{"compound": "Ga2Ti7O6", "space_group": "C2/m", "method": "DFT-r2SCAN", "states at the Fermi level [per eV per atom]": 0.33}
{"compound": "Y2Ru3", "space_group": "Cmce", "method": "DFT-r2SCAN", "reflectance (450 nm) [%]": 58, "reflectance (550 nm) [%]": 56, "reflectance (633 nm) [%]": 56, "reflectance (650 nm) [%]": 57}
{"compound": "Ba2ScZn3Sn4", "space_group": "P-4m2", "method": "DFT-r2SCAN", "states at the Fermi level [per eV per atom]": 0.31}
{"compound": "Fr2RbAsI6", "space_group": "Fm-3m", "method": "r2SCAN+rVV10", "electron density of states mass [m_e]": 1.0, "effective density of conduction states at 300 K [per cm³]": 2.7e+19, "distance to the next conduction band [eV]": 0.51, "hole mass [m_e]": 1.8, "hole density of states mass [m_e]": 6.5, "effective density of valence states at 300 K [per cm³]": 4.1e+20}
{"compound": "LiBa2TcH6", "space_group": "P-3m1", "method": "r2SCAN shifted to the HSE06 gap", "refractive index at long wavelengths": 2.30, "electronic permittivity": 5.31, "refractive index at 589 nm": 2.49, "birefringence at long wavelengths": 0.176, "birefringence at 589 nm": 0.259, "onset of direct absorption at 1 per μm [eV]": 2.78}
{"compound": "Ca4FeN4", "space_group": "Ibca", "method": "DFT-r2SCAN", "mean electron mass [m_e]": 6.20}
{"compound": "GdFe2Si2", "space_group": "I4/mmm", "method": "DFT-r2SCAN", "mean Bader basin volume (Gd) [Å³]": 16.4, "mean Bader basin volume (Fe) [Å³]": 13.3, "mean Bader basin volume (Si) [Å³]": 17.9}
{"compound": "La2VIr4Si3", "space_group": "P-4m2", "method": "DFT-r2SCAN", "net moment [μB/atom]": 0.00}